First-principles data

formula	symmetry	case	lab value	theory	remark	result
NbSn3SSe7	P3m1	-	-	r²SCAN+D3(BJ)-ATM	-	average DOS within approximately ±0.4 eV of the Fermi level 0.210 states/eV per atom
KReBr6	R-3	-	-	DFT-LDA	-	magnetization M 0.25 μB/atom
FeCoNi4Zn2C2	I4/mmm	-	-	GGA-PBEsol	-	formation energy -0.09 eV per atom
W3GeSi5	I4mm	-	-	SevenNet-l3i5 (machine-learned potential)	-	Hill shear modulus 94.68 GPa; Hill-averaged Young's modulus 247.8 GPa; single-crystal elastic constant C11 287.5 GPa; single-crystal elastic constant C12 224.0 GPa; single-crystal elastic constant C13 103.9 GPa; single-crystal elastic constant C33 515.6 GPa
Co2CuAl	P4/mmm	-	-	GGA-PBEsol	-	v_L (polycrystal) 6.115 km/s; transverse sound velocity v_t of the polycrystalline aggregate 3.119 km/s; elastic Debye temperature θ_D 465.7 K
LaY5Bi6	C2/m	-	-	GGA-PBEsol	-	formation energy -0.97 eV per atom
Ag2PbSiO4	P-6m2	-	-	PET-OMat-S (machine-learned potential)	without LO-TO splitting	highest phonon wavenumber at q = 0 (without LO–TO splitting) 1057 cm-1
LuNi2Ge2	I4/mmm	-	-	rVV10	-	formation energy -0.54 eV per atom
Na3AsS4	Pmn21	-	-	PET-MAD-S 1.6 (machine-learned potential)	-	minimum optical phonon frequency ω_min at the Γ point (imaginary modes negative) 24.92 cm-1
Ir8Ni	I4/mmm	-1% biaxial strain in the (110) plane	-	GGA-PBEsol	-	average DOS within approximately ±0.2 eV of the Fermi level 1.072 states/eV per atom; elastic strain energy 5.495 meV per atom; average in-plane stress (σ_xx + σ_yy)/2 (tensile > 0) -6.504 GPa
SrNbF6	Fm-3m	-	-	PET-MAD-S 1.6 (machine-learned potential)	-	formation energy -3.58 eV per atom
Cu8Pb	I4/mmm	-	-	SevenNet-0 (machine-learned potential)	-	Hill shear modulus 17.95 GPa; Hill-averaged Young's modulus 50.91 GPa; single-crystal elastic constant C11 116.0 GPa; single-crystal elastic constant C12 103.0 GPa; single-crystal elastic constant C13 90.22 GPa; single-crystal elastic constant C33 132.9 GPa
BaSrAl4Ge4	Cmmm	+4.5% shear strain between [100] and [001]	-	PET-OMat-S (machine-learned potential)	doubtful: it relaxed to a cell whose proportions differ from the given one's by over 8%	elastic strain energy 3.868 meV per atom; shear stress 1.290 GPa
6H-SiC	P63mc	+5.4% shear strain between [11-20] and [1-100]	unstrained SiC (6H, P63mc): electron mass 0.61 m_e	HSE	doubtful: the result may have an error that comes from the set-up or the analysis	average electron effective mass 0.40 m_e
Sr2SnI6	R-3m	at 3 GPa	-	optB88-vdW	-	computed minimum direct energy gap 1.931 eV
CTe2	P42/mnm	-	-	HSE06+D3	doubtful: two programs disagree under rVV10	computed minimum direct energy gap 2.363 eV
FeWS2Se2	C2/m	on the lattice of SnWS2Se2	-	rVV10	-	average DOS within approximately ±0.2 eV of the Fermi level 0.835 states/eV per atom; highest spin magnetic moment among all atomic sites 2.863 μB
C22H12Se4	P-1	-	-	HSE06+D3(BJ)	-	formation energy 0.11 eV per atom
FeSn2	Fddd	-	-	optB88-vdW	doubtful: it includes the strain energy of another functional's geometry	formation energy 0.06 eV per atom
LiScO2	R-3m	-	-	r²SCAN	-	volume 12.5 Å^3/atom
MnNi7	Im-3m	-	-	PET-OMat-S (machine-learned potential)	doubtful: the cell is unstable against strain in DFT	single-crystal elastic constant C11 136.1 GPa; single-crystal elastic constant C12 194.3 GPa; single-crystal elastic constant C44 149.4 GPa
Ru3CoNiAl5	P4mm	at 4 GPa	-	r²SCAN	-	average DOS within approximately ±0.2 eV of the Fermi level 0.500 states/eV per atom
Hf2CoIn	P4/mmm	spins alternating (110) planes	-	r²SCAN	-	average DOS within approximately ±0.4 eV of the Fermi level 0.770 states/eV per atom; highest spin magnetic moment among all atomic sites 1.274 μB
Sc2HfO	P63/mmc	-	-	MACE-MPA-0 (machine-learned potential)	-	minimum optical phonon frequency ω_min at the Γ point (imaginary modes negative) 49.88 cm-1